{"compound": "C₄H₄N₆O₂", "space_group": "P2₁/c, no. 14", "method": "r2SCAN+rVV10", "formation enthalpy [eV per atom]": -0.16}
{"compound": "BaFe₂O₇B₂", "space_group": "R32, no. 155", "method": "r2SCAN+U", "Ba 5p electron count per atom (filled states)": 5.9, "occupied Ba 5p band center relative to the valence band maximum [eV]": -10.40, "Fe 3d electron count per atom (filled states)": 5.7, "occupied Fe 3d band center relative to the valence band maximum [eV]": -4.74, "B 2p electron count per atom (filled states)": 1.0, "occupied B 2p band center relative to the valence band maximum [eV]": -4.30}
{"compound": "NaGd(NH2)4", "space_group": "C2/c", "method": "r2SCAN shifted to the HSE06 gap", "refractive index in the long-wavelength limit": 1.69, "optical dielectric constant": 2.87, "index of refraction at 589 nm": 1.72, "Δn(λ → ∞)": 0.037, "optical anisotropy Δn (589 nm)": 0.045, "V_d": 33}
{"compound": "Al₂Sr₂BaAs₄", "space_group": "C2/m, no. 12", "method": "r2SCAN+rVV10", "elastic stiffness C11 [GPa]": 81.7, "elastic stiffness C12 [GPa]": 26.8, "elastic stiffness C13 [GPa]": 31.6, "elastic stiffness C22 [GPa]": 94.7, "elastic stiffness C23 [GPa]": 13.3, "elastic stiffness C33 [GPa]": 35.7}
{"compound": "InNi₆Sc₁₂", "space_group": "Im3̄, no. 204", "method": "r²SCAN", "magnetization [T]": 0.071, "spin polarisation at the Fermi level [%]": -21}
{"compound": "AgCuCa₂", "space_group": "P4/mmm, no. 123", "method": "r²SCAN", "interband part of Im ε(ω) at a photon energy of 0.5 eV": 7.4, "interband part of Im ε(ω) at a photon energy of 0.75 eV": 3.3, "interband part of Im ε(ω) at a photon energy of 1 eV": 3.6, "interband part of Im ε(ω) at a photon energy of 1.25 eV": 6.0, "interband part of Im ε(ω) at a photon energy of 1.5 eV": 6.6, "interband part of Im ε(ω) at a photon energy of 2 eV": 8.7}
{"compound": "CaTlNaCl₄", "space_group": "Imma, no. 74", "method": "r2SCAN+SOC", "E_g (r2SCAN+SOC) [eV]": 4.33}
{"compound": "FeH₂P₃O₁₀", "space_group": "P2₁/c, no. 14", "method": "r2SCAN+U", "energy above the hull (EAH) [meV/atom]": 0.0, "ρ_calc [g/cm³]": 2.76}
{"compound": "InZnPt", "space_group": "F4̄3m, no. 216", "method": "r²SCAN", "interband part of Im ε(ω) at a photon energy of 0.5 eV": 10, "interband part of Im ε(ω) at a photon energy of 0.75 eV": 30, "interband part of Im ε(ω) at a photon energy of 1 eV": 32, "interband part of Im ε(ω) at a photon energy of 1.25 eV": 31, "interband part of Im ε(ω) at a photon energy of 1.5 eV": 21, "interband part of Im ε(ω) at a photon energy of 2 eV": 6.2}
{"compound": "La₄Ge₂Sb", "space_group": "I4̄2d, no. 122", "method": "r²SCAN", "Ge 4p electron count per atom (filled states)": 3.0, "barycentre of the filled part of the Ge 4p band referenced to the Fermi energy [eV]": -1.58, "Sb 5s electron count per atom (filled states)": 1.5, "barycentre of the filled part of the Sb 5s band referenced to the Fermi energy [eV]": -9.36, "Sb 5p electron count per atom (filled states)": 3.7, "barycentre of the filled part of the Sb 5p band referenced to the Fermi energy [eV]": -2.62}
{"compound": "SrMn₂P₄O₁₄", "space_group": "P1̄, no. 2", "method": "r2SCAN+U", "elastic stiffness C45 [GPa]": 0.0, "elastic stiffness C46 [GPa]": 2.3, "elastic stiffness C56 [GPa]": 1.9}
{"compound": "TaSnS₂", "space_group": "P6₃/mmc, no. 194", "method": "r²SCAN", "unscreened free-carrier plasma energy ħω_p [eV]": 4.34, "smallest principal value of unscreened ħω_p [eV]": 2.40, "localized surface plasmon resonance quality factor −ε_1/ε_2 at 633 nm": 0.21, "solar absorptance of an opaque sample [%]": 49, "luminous transmittance of a 10 nm thick film [%]": 50, "⟨ε_2^inter⟩ (800–2500 nm)": 10}
{"compound": "La₅SbSe₄", "space_group": "I4/mmm, no. 139", "method": "r2SCAN+rVV10", "CIELAB lightness L*": 54, "CIELAB a*": -5, "yellowness (b*)": 3, "CIELAB chroma C*": 6}
{"compound": "Al₂Zn₂MgSr", "space_group": "P3̄m1, no. 164", "method": "r²SCAN", "mean net atomic charge of Sr from Bader analysis [e]": 1.33, "mean net atomic charge of Mg from Bader analysis [e]": 1.56, "mean net atomic charge of Zn from Bader analysis [e]": -1.51, "mean net atomic charge of Al from Bader analysis [e]": 0.07}
{"compound": "Sr3Ga2Si3", "space_group": "Cmcm", "method": "r²SCAN", "interband part of Im ε(ω) at a photon energy of 0.5 eV": 37, "interband part of Im ε(ω) at a photon energy of 0.75 eV": 31, "interband part of Im ε(ω) at a photon energy of 1 eV": 16, "interband part of Im ε(ω) at a photon energy of 1.25 eV": 13, "interband part of Im ε(ω) at a photon energy of 1.5 eV": 9.6, "interband part of Im ε(ω) at a photon energy of 2 eV": 13}
{"compound": "Zn₆PdNiBa₂", "space_group": "Fm3̄m, no. 225", "method": "r²SCAN", "Ba 5p electron count per atom (filled states)": 6.0, "barycentre of the filled part of the Ba 5p band referenced to the Fermi energy [eV]": -14.17, "Ni 3d electron count per atom (filled states)": 9.1, "barycentre of the filled part of the Ni 3d band referenced to the Fermi energy [eV]": -2.16, "Pd 4d electron count per atom (filled states)": 9.6, "barycentre of the filled part of the Pd 4d band referenced to the Fermi energy [eV]": -3.50}
{"compound": "Al₃Pt₄MgY₂", "space_group": "P4̄m2, no. 115", "method": "r²SCAN", "average QTAIM atomic volume of Y [Å^3]": 15.6, "average QTAIM atomic volume of Mg [Å^3]": 5.6, "average QTAIM atomic volume of Pt [Å^3]": 31.4, "average QTAIM atomic volume of Al [Å^3]": 7.7}
{"compound": "AlHgSr", "space_group": "Imm2, no. 44", "method": "r²SCAN", "real permittivity ε′ at 633 nm": 0.23, "imaginary part of the dielectric constant at a wavelength of 633 nm": 26}
{"compound": "CrScNd₂O₆", "space_group": "P2₁/c, no. 14", "method": "r2SCAN+U", "mean net atomic charge of Nd from Bader analysis [e]": 2.19, "mean net atomic charge of Sc from Bader analysis [e]": 2.05, "mean net atomic charge of Cr from Bader analysis [e]": 1.86, "mean net atomic charge of O from Bader analysis [e]": -1.38}
{"compound": "TaTiGe₂As₂", "space_group": "P4mm, no. 99", "method": "r²SCAN", "reflectance at a wavelength of 450 nm [%]": 51, "reflectance at a wavelength of 550 nm [%]": 48, "reflectance at a wavelength of 633 nm [%]": 48, "reflectance at a wavelength of 650 nm [%]": 47}
{"compound": "Mo₂TiSe₂S₄", "space_group": "P3m1, no. 156", "method": "r2SCAN+rVV10", "principal EFG component V_zz at the Ti site [×10²¹ V/m²]": -5.45, "Ti quadrupolar asymmetry parameter η_Q": 0.00, "absolute value of the nuclear quadrupole coupling constant of titanium [MHz]": 32.6, "position of the highest-frequency peak in the titanium NQR spectrum [MHz]": 6.98}
{"compound": "Ni₅MoTi₆", "space_group": "Immm, no. 71", "method": "r²SCAN", "Drude plasma frequency [eV]": 2.58, "rms electron group velocity at E_F [×10⁵ m/s]": 1.78, "product of electrical resistivity ρ and carrier mean free path λ [×10⁻¹⁶ Ω m²]": 14.5, "ħω_p,min [eV]": 2.42, "maximum plasma frequency [eV]": 2.70, "product of resistivity and electron mean free path along the most favourable axis [×10⁻¹⁶ Ω m²]": 13.3}
{"compound": "Na2Al2SiS6", "space_group": "Cc", "method": "r²SCAN", "average QTAIM atomic volume of Na [Å^3]": 10.4, "average QTAIM atomic volume of Al [Å^3]": 5.2, "average QTAIM atomic volume of Si [Å^3]": 5.5, "average QTAIM atomic volume of S [Å^3]": 35.4}
{"compound": "Sb₂TeS₂", "space_group": "R3m, no. 160", "method": "r2SCAN+rVV10", "electron density-of-states effective mass [mₑ]": 1.8, "N_C (300 K) [per cm³]": 6.2e+19, "energy separation to the next conduction band [eV]": 0.42, "effective hole mass [mₑ]": 0.38, "DOS effective mass m*_DOS (holes) [mₑ]": 1.3, "N_V (300 K) [per cm³]": 3.8e+19}
{"compound": "ZrNbP₃O₁₂", "space_group": "R3c, no. 161", "method": "r²SCAN", "bulk/shear modulus ratio": 2.39, "longitudinal speed of sound [km/s]": 6.91, "v_t [km/s]": 3.58, "mean sound speed [km/s]": 4.01, "Debye temperature θ_D [K]": 486, "amorphous limit of the lattice thermal conductivity [W m-1 K-1]": 1.3}
{"compound": "RhErSr₃O₆", "space_group": "R3̄c, no. 167", "method": "r²SCAN", "splitting of the top two valence bands [eV]": 0.00}
{"compound": "ScPt9Sn2", "space_group": "P4/mmm", "method": "r²SCAN", "real permittivity ε′ at 633 nm": 21, "imaginary part of the dielectric constant at a wavelength of 633 nm": 35}
{"compound": "SnF₄", "space_group": "I4₁/amd, no. 141", "method": "r²SCAN", "energy above the hull (EAH) [meV/atom]": 7, "cohesive energy [eV per atom]": 3.97, "ρ_calc [g/cm³]": 5.48, "formation enthalpy with spin-orbit coupling [eV per atom]": -2.610, "experiment": "SnF4 (I4/mmm): cohesive energy 3.69 eV per atom (heats of formation), formation enthalpy -1188 kJ/mol (298.15 K); SnF4 (tetragonal, I4/mmm): density 4.78 g/cm³"}
{"compound": "C8H14INO2Si", "space_group": "P21", "method": "r2SCAN+rVV10", "cell volume per atom [Å³ per atom]": 10.2}
{"compound": "Ba₄SiBr₄", "space_group": "C2/m, no. 12", "method": "r2SCAN+rVV10", "computed direct gap E_g^dir [eV]": 0.75}
{"compound": "BaCa2LaIr", "space_group": "P4/mmm", "method": "r²SCAN", "Ba 5p electron count per atom (filled states)": 6.0, "barycentre of the filled part of the Ba 5p band referenced to the Fermi energy [eV]": -14.58, "La 5d electron count per atom (filled states)": 2.6, "barycentre of the filled part of the La 5d band referenced to the Fermi energy [eV]": -1.52, "La 4f electron count per atom (filled states)": 0.2, "barycentre of the filled part of the La 4f band referenced to the Fermi energy [eV]": -1.71}
{"compound": "NbSc₂Ge₂", "space_group": "P4/mbm, no. 127", "method": "r²SCAN", "principal EFG component V_zz at the Sc site [×10²¹ V/m²]": -0.56, "Sc quadrupolar asymmetry parameter η_Q": 0.07, "absolute value of the nuclear quadrupole coupling constant of scandium [MHz]": 3.00, "position of the highest-frequency peak in the scandium NQR spectrum [MHz]": 0.643, "principal EFG component V_zz at the Nb site [×10²¹ V/m²]": 7.58, "Nb quadrupolar asymmetry parameter η_Q": 0.00}